DFT results

Crystal; Space group; System; Method; Remark; Result
CaSc₄Ga₅ intermetallic; P4/mmm, tetragonal; (110) slab, film thickness 4.8 Å; r2SCAN meta-GGA; -; surface energy per unit area 1.09 J/m²
Mo₂Ru₃Ni₃ intermetallic; P-6m2, hexagonal; Ag dopant on a Ru site (Ag(Ru)), 1 out of 9; PET-OMAD-S (machine-learned potential); -; substitution energy E_sub 1.41 eV
RhCo intermetallic; P4mm, tetragonal; -; GGA-PBEsol; without LO-TO splitting; highest phonon wavenumber at q = 0 (without LO–TO splitting) 273 cm-1
Y4Ru3Ni; I4/mmm; (100) surface, 11.9 Å film; GGA-PBEsol; -; near-Fermi-level density of states (DOS, window half-width ≈ 0.2 eV) 0.751 states/eV per atom
NiAl₅ intermetallic; P4/mmm, tetragonal; (110) slab, film thickness 9.9 Å; r²SCAN+rVV10; -; near-Fermi-level density of states (DOS, window half-width ≈ 0.2 eV) 0.388 states/eV per atom
scandium niobium carbide (ScNbC₂); P6₃/mmc, hexagonal; (11-20) slab, film thickness 4.8 Å; r²SCAN+rVV10; doubtful: it includes the strain energy of another functional's geometry; surface energy per unit area 3.19 J/m²
Ir₄Sr₂GeSb₃; P-4m2, tetragonal; -; SOGGA; doubtful: the average over energy may be far from the value at the Fermi level itself, and can even change the other way; near-Fermi-level density of states (DOS, window half-width ≈ 0.4 eV) 0.549 states/eV per atom
Ag₈Al intermetallic; I4/mmm, tetragonal; (100) slab, film thickness 17.1 Å; GGA-PBEsol; -; calculated electronic band gap 0.00 eV
magnesium lanthanum cobalt carbide (MgLa₂CoC); P4/mmm, tetragonal; -; r2SCAN meta-GGA; -; "length of lattice vector a 5.481 angstrom; c lattice constant 3.651 angstrom"
Ti₃Nb₂Ru₆Al intermetallic; Pmm2, orthorhombic; neutral missing Nb atom (v(Nb)) (site 1 of 2), 24-atom cell, chemical potentials of the pure elements; GGA-PBEsol; -; energy of formation 2.74 eV
molybdenum silicide (Mo₂Si); I4/mcm, tetragonal; Nb dopant on a Mo site (Nb(Mo)), 1 out of 16; HSE06 hybrid DFT; -; substitution energy E_sub -0.62 eV
Mg3Pt2PdGa3; P31m; neutral Ga-on-Pt antisite, 27-atom cell, from the pure elements; r²SCAN+D3(BJ)-ATM; -; energy of formation 1.73 eV
indium gallium aluminum oxide (InGa₂AlO₆); C2/c, monoclinic; -; SevenNet-0 (machine-learned potential); -; "Voigt–Reuss–Hill shear modulus 65.57 GPa; aggregate Young's modulus Y (VRH) 172.6 GPa; VRH Poisson's ratio 0.316; polycrystalline longitudinal sound velocity 6.672 km/s; speed of sound (shear waves, polycrystal) 3.461 km/s; θD from the mean sound velocity 511.8 K"
AlSc₄SeS₂; P2/m, monoclinic; -; HISS; -; calculated electronic band gap 0.00 eV
Fe₂Pt₂Pd₅ intermetallic; C2/m, monoclinic; (010) slab, film thickness 7.6 Å; GGA-PBEsol; -; "near-Fermi-level density of states (DOS, window half-width ≈ 0.2 eV) 1.033 states/eV per atom; spin polarization ratio near the Fermi energy -21.80 %; highest spin magnetic moment among all atomic sites 3.286 μB"
Co₃CuAl₂ intermetallic; P4mm, tetragonal; -; GGA-PBEsol; -; "near-Fermi-level density of states (DOS, window half-width ≈ 0.4 eV) 0.834 states/eV per atom; spin polarization ratio near the Fermi energy -32.58 %; highest spin magnetic moment among all atomic sites 1.381 μB"